{"formula": "(001) HfSiAs surface", "sg": "P4/nmm, #129", "xc": "r2SCAN", "work function [eV]": 5.12}
{"formula": "(11-23) W2ZrN4 surface", "sg": "P-31m, #162", "xc": "r2SCAN", "work function [eV]": 3.92}
{"formula": "(110) Al2IrRe2 surface", "sg": "I4/mmm, #139", "xc": "r2SCAN", "work function [eV]": 4.89}
{"formula": "(20-21) Re2C surface", "sg": "P63/mmc, #194", "xc": "r2SCAN", "work function [eV]": 5.06}